First-principles data

We ran DFT (r2SCAN) on the (100) surface plane of Mg-Pd-Zn compound Mg8Pd2Zn in C2/m (top layer half a layer of Zn, then Mg) and found that its mean of the two principal surface stresses (tension positive) is 0.2 N/m. When a (10-17)-oriented BiI3-type ferric chloride surface (top layer Cl, then Fe, from the bulk band edges) is calculated with r2SCAN+U+rVV10, the conduction band minimum below the vacuum level is 6.08 eV. We ran r2SCAN+rVV10 with HSE06 band edges on Ga on Te's site in GaTeCl in Pnnm (in the growth that favours it most) (remark: further charges may be stable; From another starting structure this defect rearranged the whole cell, so a lower form exists, its energies are upper limits, and its levels may be wrong) and found that its formation energy (charge +3, Fermi level at VBM) is -0.58 eV, its formation energy (charge +2, Fermi level at VBM) is -0.03 eV, its formation energy (charge +1, Fermi level at VBM) is 0.80 eV, its formation energy (charge 0, Fermi level at VBM) is 2.35 eV, its formation energy (charge -1, Fermi level at VBM) is 3.17 eV and its formation energy (charge -2, Fermi level at VBM) is 6.26 eV. We ran DFT (r2SCAN) on the (0001) surface of hexagonal ReB2 in P63/mmc (ending in B over B and, on the other side, ending in Re over B) and found that its mean E_surf is 4.71 J/m2 and its average isotropic surface stress (positive = tensile) is 4.1 N/m.